Computed values

Calculations on perovskite-phase SrTiO3 with Ca occupying 4 of the Sr sites in 8 formula units (one quasi-random cell, (001) film at -3% biaxial strain, space group P42mc) with PBEsol (remark: not checked against measurements; for one orientation of the dopants) yield a ½(σ11 + σ22) in the film plane (positive when tensile) of -5.3 GPa.
Calculations on a missing germanium atom in zinc-blende SiGe (an ordered alloy, charge -1, spin 1/2, about Cs symmetry, nucleus: Si with 4 Ge at 2.40 to 2.43 Å, 4.14 Å from the atom with the most spin) with r2SCAN on HSE06 geometries (remark: a lower, rearranged state exists; the state is in doubt; the ground state is unsure) yield a Voronoi atomic spin population ρ of 0.038 electrons.
With rev-vdW-DF2, we obtain for Ga-for-Sn substitution in suspended single-layer SnS with puckered (phosphorene-like) structure (remark: such values missed their lab check) an ε(−/+) − Ev of 0.74 eV, an Ec − ε(−/+) of 0.77 eV and a CTL (+1/-1) w.r.t. vacuum of -4.05 eV.
Calculations on the transition state of the gas-phase reaction Mo(CO)5 + SiH3OH → MoH(OSiH3)(CO)5 (singlet path; second reactant: a molecular model of a lone silanol, in its smallest model; surface modeled: silica) with ωB97X-D3(BJ) yield a length of the breaking H–O bond of 1.55 Å, a Mayer bond order for the H-O bond being cleaved of 0.19, an incipient Mo–H bond distance of 1.71 Å, a MBO(Mo···H) for the bond being formed of 0.50, an incipient Mo–O bond distance of 2.19 Å and a MBO(Mo···O) for the bond being formed of 0.47.
Calculations on a single Rh adatom on one layer of pseudomorphic Rh on Ru(0001) with transition-state theory on PBEsol with r2SCAN+rVV10's prefactor (remark: not checked against measurements; the added element's arrangement is assumed) yield a hopping rate per path in the easiest direction at 25 °C of 2.2e+09 s⁻¹, a hopping rate per path in the easiest direction at 100 °C of 8.5e+09 s⁻¹, a hopping rate per path in the easiest direction at 250 °C of 4e+10 s⁻¹ and a hopping rate per path in the easiest direction at 400 °C of 9.6e+10 s⁻¹.
With PBE0-D3(BJ), we obtain for the gas-phase reaction Sn(MeCp)2 → Sn(MeCp) + MeCp a shortest Sn-C distance to the leaving ligand in the reactant of 2.573 Å, a longest Sn-C contact to the leaving ligand before dissociation, in the reactant of 2.837 Å, an overall Wiberg-Mayer bond order between the leaving ligand and the rest of the complex of 0.97, a q_Bader(leaving ligand) in the reactant of -0.50 e and a De to unrelaxed fragments of 304 kJ/mol.
Calculations on the vacancy–nitrogen complex (v_Zn–N_O) in ZnO (charge -2, spin 1/2, about Cs symmetry, nucleus: O with 3 Zn at 1.88 Å, 3.64 Å from the atom with the most spin) with HSE06 yield a ¹⁷O isotropic hyperfine coupling constant of -1.24 MHz, an anisotropic ¹⁷O hyperfine coupling constant b (A∥ = a + 2b) of -0.83 MHz, a nuclear quadrupole coupling constant of ¹⁷O of 4.38 MHz, an EFG asymmetry parameter η of 0.03, a Voronoi atomic spin population ρ of 0.004 electrons and a Np↑ − Np↓ in the atom's PAW sphere of 0.003 electrons.
Calculations on Cd on Y's site in cubic Y2O3 (Ia-3) (on the 8a site with 6 O neighbours at a mean 2.28 Å) with DD-RSH-CAM (remark: this charge state isn't settled) yield a shortest Cd–O bond length, q = +1 of 2.21 Å, a distance of the Cd atom from the lattice site, charge +1 of 0.35 Å, a shortest Cd–O bond length, q = -1 of 2.36 Å, a distance of the Cd atom from the lattice site, charge -1 of 0.01 Å, a shortest Cd–O bond length, q = -3 of 2.64 Å and a distance of the Cd atom from the lattice site, charge -3 of 0.76 Å.
With HSE06, we obtain for oxygen interstitial near the heterointerface of an amorphous HfO2 film on amorphous InGaZnO4 (1.8 Å into the amorphous HfO2 from interface 1, bonded to 3 Hf at charge +2, bonded to 1 Ga + 2 Hf + 1 In at charge -2, Fermi level at the VBM of amorphous InGaZnO4, against O2 molecules) (remark: one site in one model; the defect moves or rebonds away from this site; not converged with the cell's size; not checked against measurements) a ΔEf, charge state +2 of -2.53 eV.
With PBEsol, we obtain for wurtzite-structure GaN with 16.7% of its cation sites occupied by La ((0001) film at +3% biaxial strain, one quasi-random Ga40La8N48 cell) (remark: not checked against measurements) an a-axis lattice parameter of 3.416 Å and a unit-cell dimension along the c axis of 5.215 Å.
With r2SCAN+rVV10, we obtain for a single Au adatom on 4H-SiC(0001), with one H on each top Si atom (including any reaction with the surface) (remark: this method missed its lab check; it reacts with the surface, and a lower structure may well be missing) an E_bind vs. free atom (> 0 if bound) of 1.27 eV.
With ωB97M-V/SMD//B3LYP-D4, we obtain for aqueous Si-C hydrolysis of low-k OSG (cluster model Si(OSiH3)3-CH3) (3 further explicit waters, in pure water, associative path) (remark: this method missed its lab check) an overall free-energy barrier ΔG‡ (25 °C, largest climb from the reactants or any earlier minimum) of 206.5 kJ/mol and a log10 of the Eyring rate constant per bond (s⁻¹) in pure water at 25 °C of -23.4.